Calculated properties

Task: estimate the r2SCAN+U result for DyCu31O48 (space group R3).
Answer: theoretical density 6.30 g/cm³ and E_hull (compound itself excluded from the hull) 185 meV per atom

Q: What does r²SCAN give for tetragonal zirconium diphosphide (space group I4/mcm, No. 140)?
A: The bulk modulus B0 is 134 GPa.